Computed values

* tetragonal P4mm KNbO3(001) slab between two Co-terminated CoAl(001) contacts held at the same potential, 16 cation planes thick, ending in NbO2 below and KO above, CsCl-type CoAl strained to fit the film, abrupt single-domain model, polarized toward the top interface, reached by spontaneous reversal from the opposite polarity, at the interface that the polarization points away from: r2SCAN+rVV10 (remark: not checked against measurements) interfacial separation (outermost film cations to first electrode plane) 1.95 Å, buckling Δz of the first electrode plane 0.00 Å, Q_Bader/A of the electrode's nearer half 1.06 e/nm², average net charge on the film's outermost oxygen atoms from Bader analysis -1.19 e, maximum height of the film's O atoms above its outermost cation plane 0.06 Å
* orthorhombic (Pca2_1) Hf0.5Zr0.5O2(001) ferroelectric capacitor with Mo(110) electrodes at zero bias, 8 cation planes thick, ordered alloy, bcc Mo strained to fit the film, abrupt single-domain model, polarization counted from cubic fluorite, with Ti in place of the metal of the electrode's first plane at its top interface, polarized toward the top interface, at the interface that the polarization points away from: r2SCAN+rVV10 (remark: not checked against measurements) interfacial separation (outermost film cations to first electrode plane) 2.75 Å, buckling Δz of the first electrode plane 0.28 Å, Q_Bader/A of the electrode's nearer half 2.76 e/nm², average net charge on the film's outermost oxygen atoms from Bader analysis -1.25 e, maximum height of the film's O atoms above its outermost cation plane 1.45 Å